Calculated properties

DD-RSH-CAM run on ordered In0.25Al0.75P in P-4m2, tetragonal finished: calculated widest gap near the Fermi level = 2.200 eV, calculated gap between filled and empty levels = 2.200 eV
DFT (r2SCAN) run on Ca3Sn in P63/m finished: density of states within about 0.2 eV of the Fermi level = 0.308 states/eV per atom
PET-OMat-S (machine-learned potential) run on Mg6STe3Se2 in C2/m, monoclinic finished: transverse speed of sound in a polycrystal = 2.815 km/s, elastic Debye temperature = 325.0 K
HSE06+D3 run on PtZrSSe3 in Cm, monoclinic, ultrathin sheet, 2L (remark: doubtful) finished: ionization potential = 5.58 eV
DFT (r2SCAN) run on In4GeS3 (100) in I4/mmm, tetragonal, film thickness 8.4 Å finished: surface energy = 0.38 J/m²
hybrid DFT (HSE06) run on ordered W0.75Mo0.25 (100) in P4/nmm, tetragonal, film thickness 9.4 Å finished: work function = 3.98 eV
hybrid DFT (HSE06) run on Pd13Mo3 in Amm2, orthorhombic finished: density of states within about 0.4 eV of the Fermi level = 0.570 states/eV per atom
DFT-LDA run on SnTiZr2S8 in P2/m, monoclinic, N(S) (site 2 of 4), sublattice concentration 1/16 finished: substitution energy = 1.32 eV
DFT (PBEsol) run on Al3W in Pmm2, orthorhombic, Mo(W), sublattice concentration 1/8 finished: density of states within about 0.4 eV of the Fermi level = 0.350 states/eV per atom
MACE-MPA-0 (machine-learned potential) run on Ni2PtFe3 (100) in Cmmm, orthorhombic, film thickness 7.2 Å finished: surface energy = 2.25 J/m²
PET-OMat-S (machine-learned potential) run on NbCrTe5 in P21/m, (010) surface, 9.6 Å film finished: surface energy = 0.55 J/m²
DFT (PBEsol) run on Zn2Fe in Cmcm, orthorhombic finished: lowest optical phonon at the zone centre (negative if imaginary) = 85.62 cm⁻¹